With HSE06 on r2SCAN geometries, we obtain for an In atom (bonded to 6 O; to 5 O without the defect; 3.71 Å from the defect) at an O vacancy (charge +2; the missing O was bonded to 2 Ga and 1 Zn; nearest metals Ga at 2.1 Å, Zn at 2.2 Å, Ga at 2.6 Å, Zn at 3.0 Å and In at 3.2 Å) in InGaZnO<sub>4</sub> (amorphous) (remark: such values missed their lab check, which had only other elements; a learned potential made the glass) a ¹¹⁵In quadrupolar coupling constant C_Q of 281 MHz.